Computed values

bare Cu(111), C atom (bonded to 3 H and C; one of 3 alike) of intact adsorbed AsH2(tBu), coverage 1.14 per nm² | r²SCAN on r²SCAN+rVV10 geometries | ground-state partial charge on C from Bader analysis: -0.03 e | initial-state C 1s CLS range over like atoms (max − min): 0.19 eV
hydroxylated wurtzite ZnO(10-10), with 3.0 terminal OH, 3.0 bridging OH and 3.0 H2O per nm², Si atom (in C4H13N2Si; bonded to H and 2 N, and to O of the surface) of the adsorbed product of the step O-H* + SiH(NMe2)3 → O-SiH(NMe2)2* + HNMe2, coverage 0.75 per nm² | HSE06 ΔSCF on r²SCAN+rVV10 geometries (remark: its lab check passed, but had no case like this; the product may have lower forms) | Si 2p3/2 binding energy (referenced to the vacuum level of the adsorbate-free surface, calibrated to one measured line): 105.82 eV